Simulation summary

With r²SCAN, we obtain for Mg3STe2 [Imm2] a m_h* (harmonic average over directions) of 0.708 m₀.
With GGA-PBEsol, we obtain for HInSe2 [R3m] a lowest optical phonon frequency at Γ (imaginary shown as negative) of 100.5 cm^-1.
Calculations on tolovkite (IrSbS) [P213] with GGA-PBEsol yield an incompressibility of 162 GPa.
With PBEsol+DMFT, we obtain for L12 CrNi3 [Pm-3m] a calculated band-gap energy of 0.00 eV.
With GGA-PBEsol, we obtain for AgAcPH [P4/nmm] (strained +1.2% in shear between [100] and [001]) a DOS within ~0.2 eV of E_F of 0.029 states/eV per atom, an E_strained − E_unstrained of 0.502 meV per atom and a stress in shear of 0.740 GPa.
With r²SCAN, we obtain for beta-Ge3N4 [P63/m] an ε_s of 9.3. In the lab, Ge3N4 (phase not stated) shows a static permittivity of 6.5 (film).
Calculations on Mg2GeO4 [Imma] with r²SCAN yield a lowest optical phonon frequency at Γ (imaginary shown as negative) of 160.2 cm^-1.
With LDA, we obtain for magnesium germanium nitride [Cm] a mean high-frequency relative permittivity of 5.186 and an isotropically averaged refractive index n(λ → ∞) of 2.277.
Calculations on Ta2WRu [Fm-3m] with r²SCAN yield a V/N of 16.2 Å3/atom.
Calculations on Zn4Te3Se [Cm] with GGA-PBEsol yield a m_h* (harmonic average over directions) of 0.306 m₀, a shear modulus (VRH average) of 8.23 GPa, a Young's modulus (Voigt–Reuss–Hill average) of 22.44 GPa, a maximum phonon frequency at Γ (simulation cell) of 232.7 cm^-1, a mixing enthalpy with respect to I4/m ZnSe and I4/m ZnTe of 11.26 meV per atom and a Poisson's ratio from the Hill-averaged bulk and shear moduli of 0.362.
With optB86b-vdW, we obtain for IrRh [P4/mmm] a DOS within ~0.2 eV of E_F of 1.141 states/eV per atom, a mean Fermi velocity ⟨v_F⟩ of 5.805 10⁵ m/s, an isotropically averaged Drude plasma energy of 9.684 eV, an intraband plasma energy for polarisation parallel to the basal plane of 9.770 eV, a c-axis Drude plasma frequency of 9.510 eV and an orientation-averaged ρλ product of 3.696 10⁻¹⁶ Ω m².
Calculations on MgZn4S5 [R3m] with HSE06 yield an effective mass of electrons of 0.21 m₀.